Simulation summary

formula	space group	method	average volume per atom [Å³/atom]
cubic YAl₂	Fd-3m	PET-MAD-S 1.6 (machine-learned potential)	20.3